Relaxed structures from a DFT study of an O vacancy near the interface of Hf0.5Zr0.5O2/SiO2 on Si(001)

They can include metastable forms and reference structures, such as a clean host or a free molecule. Learned potentials proposed many of the starting structures, and made any amorphous part.

A periodic cell (H8Hf34O259Si244Zr32), relaxed in HSE06:
577
Lattice="10.8885 10.8885 0 -10.8885 10.8885 0 1.0861 -0.355 38.0228" pbc="T T T"
O -2.531 8.13 0.221
O -8.02 13.591 0.155
O 2.865 13.601 0.16
O -2.561 18.996 0.223
Si -1.336 9.226 0.288
Si -6.859 14.73 0.292
Si 4.038 14.729 0.295
Si -1.418 20.149 0.274
Si 1.61 1.705 0.431
Si 1.91 7.099 0.386
Si -6.765 9.385 0.437
Si 4.085 9.362 0.421
Si 1.6 12.61 0.423
Si 2.019 17.939 0.38
Si -3.641 6.979 0.493
Si -3.678 17.855 0.509
Si -1.696 3.558 0.625
Si -3.369 12.68 0.58
Si 7.511 12.675 0.581
Si -1.701 14.462 0.625
Si -8.044 10.931 1.639
Si 2.829 10.931 1.627
Si 0.254 19.031 1.553
Si 2.981 5.465 1.666
Si -5.228 8.184 1.741
Si 0.251 8.163 1.675
Si 5.628 8.185 1.743
Si -2.369 10.896 1.694
Si 8.483 10.895 1.723
Si -5.209 13.666 1.664
Si 5.68 13.663 1.668
Si 3.037 16.344 1.722
Si -2.557 5.38 1.806
Si -2.57 16.27 1.813
Si 0.11 2.741 1.862
Si 0.112 13.651 1.86
Si -1.104 6.773 3.048
Si -9.351 9.526 3.008
Si -3.827 9.568 3.036
Si 7.029 9.562 3.048
Si -6.605 12.264 2.987
Si 4.276 12.258 2.982
Si -1.093 17.679 3.003
Si 1.561 4.152 3.062
Si -6.529 6.797 3.123
Si 4.313 6.791 3.098
Si 1.546 9.562 3.059
Si 1.569 15.046 3.073
Si -1.102 1.279 3.199
Si -3.953 4.105 3.16
Si -1.098 12.181 3.193
Si -3.962 14.994 3.164
Si -2.532 2.703 4.44
Si -7.963 8.183 4.387
Si -2.484 8.163 4.39
Si 2.923 8.185 4.402
Si -5.238 10.909 4.379
Si 5.634 10.909 4.39
Si -7.955 13.627 4.377
Si -2.536 13.594 4.439
Si 2.934 13.624 4.381
Si 0.221 16.374 4.446
Si -2.483 19.048 4.371
Si -5.236 5.464 4.539
Si 0.225 5.468 4.462
Si 5.625 5.468 4.52
Si -10.627 10.827 4.502
Si 0.255 10.857 4.526
Si -1.151 4.078 5.786
Si 4.253 4.079 5.804
Si -3.831 6.833 5.816
Si 1.574 6.839 5.791
Si 7.048 6.831 5.794
Si -6.59 9.54 5.758
Si -1.148 9.497 5.808
Si 4.295 9.539 5.772
Si -3.899 12.248 5.783
Si 6.986 12.248 5.782
Si -9.278 12.257 5.787
Si 1.612 12.272 5.806
Si -1.152 14.978 5.775
Si 4.259 14.967 5.804
Si 1.578 17.73 5.782
Si -1.151 20.379 5.798
Si 0.219 2.719 7.141
Si 2.916 5.468 7.144
Si -5.225 8.19 7.146
Si 5.669 8.188 7.145
Si -2.522 10.886 7.123
Si 8.367 10.882 7.117
Si -5.247 13.615 7.139
Si 0.216 13.624 7.144
Si 5.642 13.615 7.143
Si 2.916 16.357 7.139
Si -2.491 5.445 7.17
Si 0.212 8.155 7.173
Si -7.928 10.904 7.156
Si 2.956 10.905 7.166
Si -2.5 16.336 7.158
Si 0.212 19.043 7.166
Si -1.168 1.356 8.481
Si -3.885 4.079 8.502
Si 1.564 4.111 8.496
Si -6.592 6.808 8.496
Si -1.141 6.804 8.543
Si 4.3 6.808 8.496
Si -9.312 9.528 8.496
Si -3.859 9.546 8.509
Si 1.576 9.528 8.504
Si 7.033 9.545 8.507
Si -6.571 12.266 8.524
Si -1.168 12.251 8.481
Si 4.319 12.266 8.529
Si -3.886 14.969 8.498
Si 1.565 15.008 8.498
Si -1.145 17.693 8.534
Si 2.957 2.782 9.842
Si 0.173 10.868 9.833
Si 11.063 10.864 9.832
Si 2.956 13.672 9.842
Si -5.237 5.445 9.865
Si 0.214 5.44 9.891
Si 5.653 5.444 9.865
Si -7.935 8.181 9.861
Si -2.519 8.176 9.884
Si 2.957 8.18 9.863
Si 8.372 8.175 9.882
Si -5.192 10.913 9.875
Si 5.699 10.911 9.874
Si -2.538 13.597 9.859
Si 8.353 13.594 9.858
Si 0.21 16.333 9.89
Si 1.565 1.377 11.076
Si 1.565 12.267 11.077
Si -1.2 4.083 11.201
Si -3.898 6.815 11.223
Si 1.589 6.82 11.222
Si 6.991 6.815 11.223
Si -6.531 9.533 11.201
Si 4.359 9.533 11.203
Si -1.201 14.973 11.201
Si 1.586 17.712 11.222
Si 4.32 4.105 11.275
Si -1.179 9.539 11.268
Si 9.711 9.537 11.268
Si -3.859 12.248 11.292
Si 7.031 12.247 11.292
Si 4.319 14.994 11.275
Si 0.177 2.652 12.437
Si -7.918 10.973 12.406
Si 2.971 10.973 12.406
Si 0.176 13.542 12.437
Si -2.549 5.462 12.577
Si 2.97 5.518 12.611
Si -5.204 8.18 12.637
Si 0.223 8.174 12.581
Si 5.686 8.18 12.637
Si -2.549 16.352 12.579
Si 2.968 16.407 12.609
Si 0.223 19.062 12.585
Si 8.336 10.849 12.701
Si -2.554 10.851 12.701
Si -5.208 13.62 12.664
Si 5.68 13.62 12.662
Si 1.534 4.044 13.709
Si -9.218 9.606 13.749
Si 1.67 9.606 13.748
Si 1.534 14.933 13.709
Si -1.157 6.818 13.931
Si -6.608 12.204 13.931
Si -1.101 12.212 13.932
Si 4.281 12.205 13.931
Si 9.788 12.211 13.933
Si -1.157 17.706 13.934
Si -3.875 15.014 14.032
Si 7.014 15.014 14.03
Si -6.634 6.925 14.054
Si 4.256 6.925 14.055
Si -3.881 9.479 14.153
Si 7.009 9.479 14.154
Si 2.624 2.522 15.072
Si 0.046 5.181 15.065
Si 2.624 13.411 15.071
Si 0.047 16.069 15.067
Si 0.566 0.188 15.167
Si -2.163 2.969 15.193
Si -7.606 8.781 15.223
Si 3.283 8.782 15.223
Si -5.786 10.405 15.232
Si 5.103 10.405 15.231
Si 0.565 11.076 15.166
Si -2.163 13.857 15.195
Si -5.032 5.771 15.322
Si 5.856 5.772 15.324
Si -2.643 7.847 15.471
Si 8.246 7.848 15.473
O 1.565 1.4 15.602
O 1.565 12.288 15.6
O -1.046 4.085 15.666
O -1.046 14.973 15.667
O -3.822 6.768 15.771
O 7.067 6.768 15.774
H 0.831 5.805 16.152
H 0.831 16.693 16.154
O 3.048 3.33 16.415
O 3.046 14.219 16.415
O -2.714 13.095 16.53
O 8.173 13.096 16.528
O 0.328 10.26 16.57
H -5.505 10.832 16.632
H 5.384 10.832 16.631
O 0.328 21.147 16.57
O 5.125 5.415 16.735
O 2.505 8.671 16.694
O 5.127 16.299 16.732
O 2.504 19.556 16.694
O -1.971 8.107 16.956
O -1.972 18.996 16.959
Si 1.3 9.379 17.543
Si 1.3 20.266 17.543
O -4.409 14.456 17.916
O 6.478 14.452 17.919
Si 2.585 3.396 17.962
O -0.844 5.941 18
Si -3.024 13.627 18.026
Si 7.865 13.626 18.025
Si 2.585 14.285 17.963
O -0.845 16.829 18.003
O 1.07 4.007 18.085
Si 5.314 4.661 18.141
O 1.069 14.895 18.087
Si 5.314 15.548 18.14
Si -1.091 7.529 18.202
O 0.348 8.266 18.225
Si -1.091 18.418 18.205
O 0.347 19.154 18.227
O -1.663 3.505 18.5
O -1.663 14.393 18.503
O 3.826 4.217 18.637
Si -0.385 4.521 18.65
O -8.237 12.807 18.584
O 2.653 12.808 18.585
O 3.826 15.107 18.636
O -8.91 10.276 18.704
O 1.977 10.277 18.706
Si -0.385 15.409 18.652
O -3.423 12.423 19
O 7.471 12.419 18.997
O -4.957 5.585 19.317
O 5.931 5.584 19.32
Si -8.827 11.663 19.54
Si 2.061 11.664 19.542
O -1.859 7.772 19.637
O -1.859 18.661 19.641
O 0.555 1.261 19.918
O 0.554 12.153 19.917
O -4.243 10.116 20.005
O 6.647 10.114 20.003
O -0.17 4.76 20.224
O -0.17 15.649 20.227
Si -3.366 11.467 20.287
Si 7.524 11.465 20.286
O -1.776 11.162 20.481
O 9.114 11.158 20.483
Si -4.518 5.226 20.836
Si -4.516 16.114 20.838
O -7.957 11.506 20.886
O 2.929 11.508 20.888
Si -0.507 1.041 21.088
O -3.069 4.587 21.117
Si -0.508 11.932 21.087
O -3.068 15.475 21.118
Si -1.68 8.019 21.235
Si -1.682 18.908 21.239
Hf -4.892 8.831 21.332
Hf 5.997 8.83 21.331
O -4.532 6.701 21.528
O 6.358 6.7 21.53
O -5.606 15.081 21.483
O 5.281 15.082 21.48
O -0.505 8.973 21.609
O -0.506 19.86 21.615
O 3.261 5.79 21.721
O -3.823 12.131 21.677
O 7.067 12.132 21.674
O 3.259 16.68 21.722
Zr -1.166 4.492 21.841
Zr -1.166 15.383 21.844
O -0.857 2.431 21.916
O -6.737 8.267 21.939
O 4.152 8.266 21.942
O -0.858 13.321 21.917
O -3.026 8.598 22.043
O 7.861 8.599 22.047
O -1.555 6.618 22.095
O -1.558 17.506 22.099
O 2.857 3.18 22.209
Si 3.894 4.398 22.246
O 1.561 7.718 22.199
O 2.855 14.069 22.212
Si 3.893 15.287 22.246
O 1.56 18.608 22.202
O 0.141 0.302 22.379
Si 3.025 7.215 22.427
O 0.14 11.192 22.377
Si 3.026 18.105 22.428
O -5.458 10.283 22.625
O 5.432 10.283 22.622
Hf -7.753 11.961 22.798
Hf 3.135 11.962 22.802
O 0.395 4.811 23.186
Zr 0.696 9.254 23.159
O 0.394 15.703 23.189
Zr 0.697 20.142 23.163
O -8.297 10 23.314
O 2.59 9.999 23.312
Zr -3.303 6.663 23.363
Zr -3.304 17.552 23.369
Hf -4.306 11.771 23.572
Hf 6.583 11.772 23.569
O -6.006 12.836 23.61
O 4.885 12.839 23.607
O 1.59 1.849 23.761
O 1.588 12.738 23.762
O 3.845 4.62 23.901
O -4.421 5.046 23.871
O 3.845 15.511 23.901
O -4.422 15.935 23.877
Hf -0.451 1.576 23.985
O -2.033 4.903 23.971
Hf -0.453 12.466 23.983
O -2.48 12.896 24.043
O 8.411 12.896 24.041
O -2.034 15.791 23.977
O 3.347 7.229 24.097
O -5.008 7.637 24.101
O 5.879 7.636 24.104
O 3.348 18.121 24.098
Hf 1.846 3.854 24.224
Zr -6.447 9.228 24.176
Zr 4.443 9.226 24.172
Hf 1.847 14.744 24.225
O 0.583 7.857 24.717
O 0.583 18.746 24.721
Zr -0.461 6.052 24.777
O -2.164 7.473 24.828
O -0.258 10.664 24.793
O 10.634 10.665 24.8
Zr -0.462 16.939 24.784
O -2.166 18.359 24.836
O -4.653 10.19 24.946
O 6.239 10.189 24.943
Hf 5.037 5.951 25.047
Hf 5.041 16.84 25.043
O -7.181 11.236 25.133
O 3.71 11.239 25.123
Zr -3.382 14.534 25.075
Zr 7.51 14.534 25.073
O 0.115 3.088 25.31
O 0.113 13.98 25.31
O 1.386 5.506 25.496
O 1.386 16.394 25.501
O -4.319 12.604 25.569
O 6.573 12.605 25.565
Zr -6.356 13.108 25.77
Zr 4.538 13.11 25.769
O 2.703 3.036 25.951
O 2.705 13.923 25.95
O -5.305 14.936 25.988
O 5.587 14.936 25.983
Hf 2.151 7.339 26.069
O -7.186 8.792 26.085
O 3.702 8.793 26.079
Hf 2.151 18.229 26.072
O -4.182 6.29 26.376
O 6.701 6.296 26.382
O 3.758 6.064 26.577
O -2.268 9.781 26.579
O 8.627 9.774 26.588
O 3.761 16.954 26.572
O -1.101 6.017 26.652
O -1.099 16.91 26.662
Hf -2.585 7.604 26.834
Hf 8.304 7.601 26.844
Hf -0.357 10.464 26.84
Hf 10.537 10.463 26.848
Zr -4.062 10.659 26.818
Zr 6.83 10.657 26.815
O 1.467 0.8 26.936
O 1.271 9.145 26.93
O 1.463 11.689 26.924
O 1.272 20.03 26.939
O -2.9 3.767 26.972
Zr -7.863 10.49 26.978
Zr 3.025 10.493 26.967
O -2.904 14.661 26.973
O -0.943 1.489 27.129
O -0.949 12.38 27.122
Hf 0.932 2.739 27.217
Hf 0.929 13.627 27.215
O -6.183 11.809 27.404
O 4.711 11.803 27.397
O -4.358 8.819 27.622
O 6.529 8.824 27.629
Zr -4.387 4.941 27.95
Zr -4.395 15.837 27.952
O 1.89 6.892 28.108
O -0.924 7.944 28.085
O 1.9 17.782 28.114
O -0.925 18.825 28.109
O -3.619 12.055 28.235
O 7.276 12.053 28.232
O -0.496 3.942 28.26
O -0.501 14.831 28.269
O 2.249 3.777 28.401
O 2.246 14.672 28.394
Hf -2.016 13.417 28.458
Hf 8.879 13.416 28.464
O -5.979 14.576 28.523
O 4.915 14.569 28.512
Zr 3.348 5.492 28.577
O -2.861 6.195 28.601
Zr 3.359 16.378 28.563
O -2.865 17.079 28.604
Hf -0.928 5.886 28.807
Hf -0.932 16.772 28.821
O -5.676 6.416 28.913
O 5.201 6.423 28.919
O 2.779 9.717 28.943
O 10.62 10.347 28.938
O -0.278 10.352 28.929
Zr 0.821 8.539 29.042
O -8.12 9.719 28.96
Zr 0.822 19.418 29.058
Zr -5.286 12.8 29.266
Zr 5.609 12.792 29.266
O 0.914 12.774 29.434
O 0.912 1.887 29.458
Hf -5.094 8.341 29.461
Hf 5.776 8.35 29.465
O -3.596 14.374 29.481
O 7.297 14.367 29.482
O -5.477 10.47 29.691
O 5.41 10.484 29.701
O -7.146 12.405 29.978
O 3.74 12.407 29.962
O 0.171 6.962 30.18
O 0.181 17.834 30.198
Hf 2.357 2.978 30.297
O -1.638 12.779 30.342
O 9.249 12.764 30.345
Hf 2.358 13.861 30.282
O 2.886 5.106 30.461
O -3.485 8.233 30.456
O 7.378 8.204 30.464
O 2.911 15.991 30.451
Hf -7.259 10.367 30.59
Hf 3.614 10.377 30.586
Zr -0.006 11.396 30.655
Zr 10.886 11.386 30.667
O -1.334 4.654 30.816
O -1.348 15.566 30.837
O -6.448 8.48 30.971
O 4.431 8.501 30.98
O 0.908 9.386 30.952
O 0.89 20.256 30.975
O -5.045 13.413 31.331
O 5.844 13.416 31.331
Zr 7.921 14.143 31.49
Zr -2.977 14.164 31.486
O 1.974 0.856 31.694
O 1.966 11.773 31.676
O 1.055 14.592 31.726
O 1.065 3.695 31.757
Si -0.306 4.506 32.039
Si 7.715 8.416 32.025
Si -3.153 8.462 32.016
Si -0.308 15.402 32.048
O 3.507 3.401 32.171
O -3.776 4.96 32.182
Hf 0.291 7.883 32.203
O 3.504 14.281 32.154
O -3.831 15.847 32.185
Hf 0.276 18.762 32.228
O 2.419 7.218 32.31
O -1.69 7.928 32.297
O 2.422 18.104 32.341
O -1.711 18.754 32.286
O -3.415 10.01 32.373
O 7.472 9.966 32.384
O -0.996 11.033 32.377
O 9.882 11.015 32.379
Zr 2.509 5.201 32.593
Si -6.055 13.503 32.607
Si 4.833 13.504 32.606
Zr 2.507 16.079 32.551
O 0.325 5.838 32.672
O -3.069 12.637 32.722
O 7.806 12.605 32.718
O 0.35 16.714 32.705
O -7.633 9.845 32.759
O 3.218 9.866 32.751
O -4.336 7.642 32.853
O 6.512 7.612 32.86
Hf -6.797 7.954 33.038
Hf 4.054 7.981 33.047
Si 8.405 11.144 33.013
Si -2.471 11.175 33.011
O -6.613 12.022 32.984
O 4.265 12.025 32.98
O 4.731 5.98 33.113
Si -8.113 11.359 33.073
Si 2.754 11.385 33.065
O 4.811 16.876 33.094
O -1.097 3.594 33.162
Si -4.43 5.994 33.204
Si 6.381 5.969 33.215
O -1.097 14.5 33.174
O -5.452 14.214 33.946
O 5.439 14.21 33.944
O 0.43 8.693 34.004
O 0.306 19.609 34.021
O 1.97 0.736 34.411
O 1.935 11.685 34.389
O 2.272 5.391 34.529
O 2.46 16.136 34.504
O -3.546 5.908 34.576
O 8.238 10.945 34.632
O -2.635 10.979 34.629
O -3.681 16.747 34.614
Si -0.866 3.389 34.81
Si -0.884 14.338 34.828
O 3.354 7.746 34.894
O 3.43 18.551 34.899
O 0.65 2.826 35.156
O 0.637 13.78 35.178
O -2.077 13.405 35.349
O 8.82 13.36 35.327
O -1.61 18.357 35.349
O 3.489 2.543 35.42
O -1.172 4.843 35.419
O -1.336 7.358 35.381
Si 0.19 8.003 35.444
O 3.495 13.43 35.429
O -1.24 15.805 35.391
Si 1.982 1.909 35.536
Si 2.203 6.716 35.485
Si 1.969 12.841 35.534
Si -5.773 13.69 35.468
Si 5.119 13.687 35.469
Si 2.469 17.388 35.528
Si -0.12 19.038 35.457
Si -2.261 6.05 35.572
Si 7.816 12.123 35.65
O -4.676 12.48 35.62
O 6.209 12.468 35.613
Si -2.385 16.956 35.579
Si -3.065 12.15 35.652
O 0.96 17.895 35.824
O 0.203 9.05 36.74
O -5.464 14.699 36.712
O 5.446 14.687 36.716
O -0.075 20.115 36.702
O 1.901 1.225 37.001
O -2.94 6.023 37.046
O 2.471 6.144 36.997
O 1.884 12.145 36.994
O 2.897 16.814 36.987
O -3.008 16.89 37.075
H -5.042 9.61 37.248
H 5.805 9.586 37.23
O -2.72 11.691 37.151
O 8.157 11.682 37.155
H -0.122 3.612 37.317
H -0.138 14.535 37.318
O -6.768 7.904 37.991
O 4.09 7.872 37.97
